DFT results

Task: estimate the PBE result for triclinic ordered Hf0.75Zr0.25O2 (#1).
Answer: volume 11.8 Å³ per atom

Task: estimate the LDA result for the (11-20) trigonal Co2NiSi6 surface (#164) (7.5 Å thick film).
Answer: density of states within about 0.2 eV of the Fermi level 0.536 states/eV per atom